DFT results

Formula & System & Functional & Remark & Result \\
\hline
the aqueous reaction H2O2 + Mo(O)2(OH)(NHMo(O)2(OH)) → Mo(O)2(OH)(NH2) + Mo(O)2(OH)(OOH) & undissociated molecules at 1 mol/L in pure water, no explicit solvent & ωB97M-V/C-PCM//B3LYP-D4 & checked against only a few measurements & reaction Gibbs energy Δ$_r$G at 25 °C -51.3 kJ mol⁻¹ \\
an NbOI2-type monolayer of NbOFCl (F above, Cl below) & uniform polarization reversal at fixed lattice & r2SCAN+rVV10 & not checked against measurements & switching energy barrier 5.95 meV per 8-atom cell \\